[DFT (r2SCAN)] zinc-blende SiGe [F-43m], interstitial H next to interstitial H, an ordered alloy, charge 0, C2v symmetry, local vibrational mode: the 4th highest of 4, mainly a rattling of the whole H2 molecule: ν_harm = 662 cm-1, wavenumber ν̃ in the harmonic approximation for ²H on both H sites of the defect = 478 cm-1
[transition-state theory on rev-vdW-DF2//r²SCAN+rVV10] clean (110) facet of W, reaction Hf(NMe2)4 → Hf(NMe2)3* + NMe2* (Hf(NMe2)4 = tetrakis(dimethylamido)hafnium) at a full inhibitor layer of hexamethyldisilazane (bound by SiMe3(NHSiMe3) → Si2C6H18N* + ½ H2; 2.0 per nm²), supercell area 1.48 nm², p_gas = 10 Pa (remark: not checked against measurements; from a constrained structure, not a true saddle; the inhibitors move aside, over an unknown barrier; with estimated vibrations): log k (base 10, k in s⁻¹) for the surface reaction from the adsorbed state at 250 °C = -26.1
[HSE06 on r²SCAN geometries] amorphous In-Zn-O with In:Zn = 1:2, O atom (bonded to 1 In and 3 Zn; 3.47 Å from the defect) at interstitial H (charge +1; as a hydroxyl; nearest metals Zn at 2.4 Å, Zn at 2.6 Å, Zn at 2.6 Å, Zn at 2.6 Å and Zn at 2.7 Å) (remark: such values missed their lab check; a learned potential made the glass; the structure isn't a minimum in HSE06): ¹⁷O quadrupolar coupling constant C_Q = -1.40 MHz
[DFT-LDA] polar orthorhombic (Pca21) ZrO2 with Ca on 3.12% of the cation sites and compensating vacancies on 1.56% of the O sites, film orientation (111), biaxial strain +1%, alloy model: one Zr31CaO63 SQS, domain state: single, tensor axes: 1 = long axis, 3 = P direction from the fluorite reference (remark: not checked against measurements): elastic stiffness coefficient c11 (Voigt notation) = 357 GPa, elastic stiffness coefficient c22 (Voigt notation) = 376 GPa, elastic stiffness coefficient c33 (Voigt notation) = 371 GPa, elastic stiffness coefficient c23 (Voigt notation) = 128 GPa, elastic stiffness coefficient c13 (Voigt notation) = 120 GPa, elastic stiffness coefficient c12 (Voigt notation) = 149 GPa
[transition-state theory on ωB97M-V//r²SCAN+rVV10] fluorinated rutile TiO2(110) surface with 5.2 terminal and 5.2 bridging F atoms per nm², etch step *TiF2 + HF(g) → *TiF2-F + H (on 1 O) (HF splitting its H-F bond), site with one Ti initially coordinated to four O (1.86, 1.90, 1.90, 2.02 Å) and two F (1.97, 1.97 Å), 1.15 nm² surface cell (remark: not checked against measurements; sensitive to the slab's thickness; the surface is metastable, as it has a lower form): log10 of the gas-surface reaction rate per open site in s⁻¹ at 1 Torr and 25 °C, gas phase as the initial state = -15.0, log10 of the gas-surface reaction rate per open site in s⁻¹ at 1 Torr and 250 °C, gas phase as the initial state = -7.7, log10 of the gas-surface reaction rate per open site in s⁻¹ at 1 Torr and 600 °C, gas phase as the initial state = -3.8, log10(k/s⁻¹) from the adsorbed state at 25 °C = -9.2, log10(k/s⁻¹) from the adsorbed state at 250 °C = -0.4
[PBE0-D3(BJ)//ωB97X-D3(BJ)] gaseous GaMe2(OEt), name: ethoxodimethylgallium (remark: not checked against measurements; the ion is at best metastable): adiabatic EA = 0.05 eV, E(neutral) − E(anion) at the anion's equilibrium geometry = 0.97 eV
[transition-state theory on r²SCAN+rVV10] m-ZrO2(-111) hydroxylated with 4.5 bridging OH nm⁻², reaction Zr(NMe2)4 → Zr(NMe2)3* + NMe2* (Zr(NMe2)4 = tetrakis(dimethylamido)zirconium) at a full inhibitor layer of acetic acid (bound by AcOH + OH* → C2H3O2* + H2O; 4.5 per nm²), less one molecule per cell,, supercell area 1.33 nm², p_gas = 10 Pa (remark: not checked against measurements; from a constrained structure, not a true saddle; in the adsorbed product the ligand only bridges to the surface; the product can fall back, so it assumes a further step that takes 1 s; with estimated vibrations): log10 of net reaction events per site per second at 150 °C, disregarding competing reactions = -18.4, log10 of net reaction events per site per second at 250 °C, disregarding competing reactions = -19.0, log10 of net reaction events per site per second at 350 °C, disregarding competing reactions = -19.3
[PBEsol + Boltzmann transport with a constant mean free path] AuCd3 [P63cm, hexagonal], structure optimized with r2SCAN (remark: the same calculation in r2SCAN missed its lab check): apparent carrier concentration from the magnitude of the mean Hall coefficient at 295 K = 5.84 ×10²² cm⁻³, 295 K Hall mobility per nm of MFP = 0.682 cm2/V·s
[PBEsol on rescaled r²SCAN geometries] Ir [Fm-3m], free-standing 0.77 nm thick (100) film, 4 atomic layers, with 6.7 Cl atoms/nm² adsorbed in an ordered layer on the top face (remark: this method missed its lab check on elements' work functions): mean work function φ (upper and lower surfaces) = 5.48 eV
[hybrid DFT (HSE06)] a Si dangling bond (backed by one Ge, one O and one Si) near the interface of SiO2 on Si0.5Ge0.5(001) strained to Si, 0.7 Å into the Si0.5Ge0.5 from interface 2, total charge 0, reaction: Si-H → bare Si + H in a nearby bond (remark: one path at one site in one model; this method missed its lab check): forward activation energy = 2.94 eV, reverse barrier = 0.76 eV, reaction energy = 2.18 eV
[CCSD(T)//ωB97X-D3(BJ)] gaseous TiO(OH), name: hydroxooxotitanium (remark: not checked against measurements; a ground state's spin is unsure; not a one-electron transition, so may not be a spectrum's first strong band): E(neutral) − E(anion) at the anion's equilibrium geometry = 1.20 eV
[PBEsol on HSE06 geometries] InGaZnO4 [P2/m], Si on Ga's site next to interstitial F, Ga and Zn ordered in rows, charge +1, spin 1/2, about C1 symmetry, nucleus: Si with 4 O at 1.64 to 1.68 Å, part of the defect, 4.23 Å from the atom with the most spin (remark: a lower, rearranged state exists; the isotropic part lacks core polarization): ²⁹Si a_iso = 0.25 MHz, ²⁹Si anisotropic HFCC A_aniso (A∥ = A_iso + 2A_aniso) = -0.14 MHz